Simulation summary

the reactant complex of the gas-phase protolysis BBr3 + CH3C(O)OH → BBr2OC(CH3)(O) + HBr, singlet
functional: ωB97X-D3(BJ)
distance between the B and Br atoms whose bond is broken in the reaction: 2.03 Å
B–Br Mayer BO (bond cleaved in the reaction): 1.05
distance between the H and O atoms whose bond is broken in the reaction: 1.00 Å
H–O Mayer BO (bond cleaved in the reaction): 0.84
B-O internuclear distance for the bond formed in going from reactants to products: 1.54 Å
Mayer bond order of the new B–O bond made by the reaction: 0.82

product complex (PC) for the ligand exchange BBr2CH3(g) + Al(CH3)3(g) → BBr(CH3)2(g) + Al(CH3)2Br(g), S = 0
functional: ωB97X-D3(BJ)
distance between the B and Br atoms whose bond is broken in the reaction: 2.19 Å
B–Br Mayer BO (bond cleaved in the reaction): 0.69
distance between the Al and C atoms whose bond is broken in the reaction: 3.92 Å
Al–C Mayer BO (bond cleaved in the reaction): 0.00
B-C internuclear distance for the bond formed in going from reactants to products: 1.57 Å
Mayer bond order of the new B–C bond made by the reaction: 1.30